When the reaction Si-O + HF → Si-F + H-O of one molecule with one Si-O bond in amorphous Si4O5N2 (at one 1.64 Å bond picked for a low transition state, with the attacked Si bonded to 3 O and 1 N, and the leaving O to 2 Si at an angle of 94° to the bond, with the molecule beside it, before it reacts) is calculated with r2SCAN+rVV10 (remark: a learned potential made the glass), the Bader charge of the attacked Si is 3.21 e, the Bader charge of the leaving O is -1.61 e, the Bader charge of the molecule's F is -0.80 e and the Bader charge of the transferred H is 0.76 e.
When the reaction Mo(C6H6)2 → C12H11Mo* + H* (by C-H scission) at a full inhibitor layer of bis(dimethylamino)dimethylsilane (bound by SiMe2(NMe2)2 → SiC4H12N* + C2H6N*; 1.3 per nm²), less one molecule per cell, on bare W(110) surface (cell footprint 1.48 nm²) is calculated with rev-vdW-DF2//r2SCAN+rVV10 (remark: not checked against measurements), the activation barrier (from the adsorbed state) is 0.33 eV.
When the reaction Si(CH3)2(N(C(CH3)(NCH3))(CH3))* → Si(CH3)(N(C(CH3)(NCH3))(CH3))* + CH3* on Cu(111) is calculated with harmonic transition-state theory on RPBE//rev-vdW-DF2, the log10 of the forward rate constant in s⁻¹ (200 °C) is -1.4, the log10 of the forward rate constant in s⁻¹ (300 °C) is 1.1, the log10 of the forward rate constant in s⁻¹ (400 °C) is 2.9 and the log10 of the backward rate constant in s⁻¹ (300 °C, per site at unit coverages) is 8.1.
When the reaction AlCl3* + CoCl2* → AlCl4* + CoCl* on Al/Co-terminated CoAl(110) is calculated with rev-vdW-DF2 (remark: this method puts whole depositions too far uphill; a bond is so stretched that an adsorbate may be little more than its pieces; the program warned about an electronic state), the reaction energy (each species adsorbed separately) is -0.60 eV.
When Fe on Al's site in α-Al2O3 [R-3c] (charge 0, spin 5/2, about C3 symmetry, nucleus: O with 3 Al at 1.84 to 1.97 Å and 1 Fe at 1.92 Å, 1.92 Å from the atom with the most spin, mean of 3 alike) is calculated with HSE, the isotropic ¹⁷O hyperfine coupling a is -11.7 MHz, the axial ¹⁷O hyperfine coupling b (A∥ = a + 2b) is -2.60 MHz, the quadrupole coupling eQVzz/h of ¹⁷O is 2.16 MHz, the field-gradient asymmetry η is 0.54, the net spin on the atom (in its Voronoi cell) is 0.130 electrons and the net s spin on the atom (in its PAW sphere) is 0.007 electrons.
We ran HSE06 on r2SCAN geometries on an O atom (neighbours Zn at 2.01 Å (which has 4 O), Ga at 2.02 Å (3 O), In at 2.21 Å (5 O), In at 2.21 Å (4 O); 2.51 Å from the defect) at an O vacancy (charge 0; the missing O was bonded to 2 In and 1 Ga; nearest metals Ga at 1.4 Å, In at 1.7 Å, In at 2.3 Å, Ga at 3.3 Å and Zn at 3.8 Å) in low-density a-InGaZnO4 model with ρ = 4.75 g·cm⁻³ (remark: such values missed their lab check; a learned potential made the glass) and found that its quadrupole coupling C_Q of ¹⁷O is 2.87 MHz and its field-gradient asymmetry η is 0.66.
We ran scalar-relativistic r2SCAN on an isolated pair of neutral Si and Ta atoms (lowest electronic state found, positive if the Ta end is positive) and found that its dipole moment (2 Å apart) is 2.14 D and its dipole moment (2.2 Å apart) is 2.83 D.
We ran transition-state theory on optB88-vdW//r2SCAN+rVV10 (no better than guessing on published processes) on the initial uptake of RuO4 after the inhibitor 1,2,4-triazole (100 Pa; a layer with a one-molecule gap in each cell wherever it stays) on TiN(100) (bare) versus OH-terminated a-SiO2 at 4.1 per nm² (P_prec = 10 Pa) (remark: r2SCAN+rVV10 missed its lab check on sticking probabilities; first steps on ideal surfaces, not a film's selectivity; one patch of a glass that a learned potential made; the limits are for a further step that takes 1 s or no time; the slab has a lower form; this approach missed its lab check on selectivity; uptake on TiN(100) may be too high) and found that its lower limit of log10 of the uptake rate on TiN(100) over that on SiO2 (150 °C) is 10.1, its lower limit of log10 of the uptake rate on TiN(100) over that on SiO2 (250 °C) is 9.0, its upper limit of log10 of the uptake rate on TiN(100) over that on SiO2 (150 °C) is 22.2 and its upper limit of log10 of the uptake rate on TiN(100) over that on SiO2 (250 °C) is 21.1.
When the gas-phase dissociative ionization e⁻ + PMe2(SMe) → PMe(SMe) + CH3⁺ + 2 e⁻ is calculated with ωB97M-V//ωB97X-D3(BJ) (remark: not checked against measurements), the thermochemical threshold energy at 0 K is 12.66 eV.
When a vacancy of Zr next to interstitial H in HfZrO4 [Pc] (an ordered alloy, in its lowest form at each charge) is calculated with HSE (remark: not checked against measurements), the lowest principal value of the elastic dipole (positive if it expands the crystal) (charge -1, Fermi level at the valence band top) is -2.4 eV, the middle principal value of the elastic dipole (positive if it expands the crystal) (charge -1, Fermi level at the valence band top) is 7.6 eV and the highest principal value of the elastic dipole (positive if it expands the crystal) (charge -1, Fermi level at the valence band top) is 15.4 eV.
We ran B2GP-PLYP-D3(BJ)//ωB97X-D3(BJ) on the gas-phase dissociative electron attachment e⁻ + GaMe2(NC4H8) → GaMe2 + NC4H8⁻ (ligand: pyrrolidino) (remark: not checked against measurements) and found that its thermochemical threshold energy at 0 K is 2.92 eV.
We ran vdW-DF2 on NEt3 adsorbed on TiN(111), with a full layer of O in the places of the next N, and H on one O in three (coverage 1.08 per nm², reacted: C6H16N (with H from the surface, unbound)) (remark: not checked against measurements; an idealized termination; other products may be lower) and found that its reactive adsorption energy from the gas (negative if exothermic) is -1.13 eV.
When a random distribution of Al on the Ta sublattice of Al3Ta [I4/mmm] (tetragonal D022, Ta-site defect fraction 25%, equivalent to 6.2 in every 100 lattice sites, static atoms, orientationally averaged) is calculated with LDA + Kubo-Greenwood on PBEsol geometries (remark: not checked against measurements; unreliable and perhaps mostly an artifact, as the method gives even the perfect crystal a sizable resistivity; the host has few or slow carriers, so it may be off severalfold; spin-orbit coupling, which is left out, would probably raise it), the residual resistivity is 180 μΩ cm and the residual resistivity per defect concentration is 29 μΩ cm per % of sites.
We ran r²SCAN on substitutional Sb on the Ti site (Sb(Ti)) in rocksalt TiC (remark: not checked against measurements) and found that its isotropic principal value of the elastic dipole (positive if it expands the crystal) is 9.4 eV.
When substitutional Zr on the B site (Zr(B)) in h-BN is calculated with DD-RSH-CAM (remark: this method missed its lab check on levels), the emission width at 300 K (hole capture at charge 0) is 0.68 eV.
We ran RPBE//rev-vdW-DF2 on an adlayer of NH2 on Ru(10-15) (1.35 nm² cell) (remark: a forced packing, past saturation) and found that its mean formation energy per adsorbate (16.2 per nm², against NH3(g) and H2(g)) is 0.76 eV.
We ran HSE06+D3(BJ) on an O vacancy near the interface of amorphous HfO2 on monolayer WSe2 (2.0 Å into the amorphous HfO2 from interface 1, total charge +1, reaction: H in the O vacancy → the vacancy + H on a nearby anion) (remark: one path at one site in one model; not checked against measurements) and found that its forward barrier is 2.72 eV, its reverse barrier is 0.48 eV and its reaction energy (final less initial state) is 2.24 eV.
When atomic N adsorbed on bare Mo(110) (coverage 0.89 per nm²) is calculated with r2SCAN+rVV10, the shortest bond from adsorbate N to surface Mo is 1.95 Å.
When a Zn atom (bonded to 4 O at 1.94 to 2.10 Å) in a-InGaZnO (In:Ga:Zn = 5:1:3) (defect-free quenched configuration #2) is calculated with r2SCAN with semicore states (remark: such values missed their lab check; a learned potential made the glass), the quadrupole coupling C_Q of ⁶⁷Zn is 14.2 MHz.
We ran HSE06 on r2SCAN+rVV10 geometries on wurtzite AlN alloyed with Zn and Ta at 4.17% and 2.08% of the cation sites, respectively (σ = 0, Al45Zn2TaN48 SQS (one configuration), lowest path found for P reversal of 48 f.u., no constraint on the path) and found that its calculated band gap (at the transition state) is 3.9 eV.
When the aqueous cleavage of the Si-C bond of Si(OH)3-CH=CH2 (a cluster model of a low-k film, as made or after a plasma) by acid hydrolysis with H3O⁺ (3 extra explicit H2O, [etchant] = 1 M, direct route, no adduct) is calculated with r2SCAN-D4/SMD//B3LYP-D4 (remark: this method missed its lab check; the change with temperature is unreliable; probably too high, as the hydronium must stay beside the bond), the log10 of the Eyring rate per bond in s⁻¹ (80 °C, 1 mol/L of etchant) is -6.0 and the log10 of the Eyring rate per bond in s⁻¹ (160 °C, 1 mol/L of etchant) is -4.4.
When the reaction O-H* + MoCl5 → O-MoCl4* + HCl at a full inhibitor layer of aniline (bound by aniline + OH* → C6H6N* + H2O; 2.3 per nm²), less one molecule per cell, on hydroxylated monoclinic ZrO2(-111), with 4.5 bridging OH per nm² (1.33 nm² cell, gas at 10 Pa) is calculated with transition-state theory on r2SCAN+rVV10 (remark: not checked against measurements; its electronic state is in doubt; with estimated vibrations), the Arrhenius activation energy of the reaction from the adsorbed state (400 °C) is 0.76 eV, the log10 of the prefactor of the reaction from the adsorbed state in s⁻¹ (400 °C) is 13.6, the log10 of the rate constant of the reaction from the adsorbed state in s⁻¹ (400 °C) is 7.9, the log10 of the reverse rate constant in s⁻¹ (400 °C) is 6.3 and the log10 of the reaction probability per collision (400 °C) is 0.0.
When the reaction Mo((CH3)3CN)* → Mo(CH3C(CH2)(CH3)N)* + H* on Si-terminated Mo3Si(110) is calculated with optB88-vdW//rev-vdW-DF2 (remark: the same calculation in rev-vdW-DF2 missed its lab check; the barrier may be too low, as DFT didn't follow the whole path), the activation barrier from the adsorbed reactant is 0.88 eV.
We ran optB88-vdW//rev-vdW-DF2 on SiH3F on the mixed cobalt/silicon-terminated CoSi (100) surface (remark: the same calculation in rev-vdW-DF2 missed its lab check; some starts fell apart, so it may be short-lived) and found that its adsorption energy (negative if bound) is -1.10 eV and its formation energy (against HF(g), SiH4(g) and H2(g)) is -2.26 eV.